DFT results

When Hf2GeSb (space group R3m) is calculated with r²SCAN, the cell parameter a is 3.912 angstrom and the c lattice constant is 19.99 angstrom.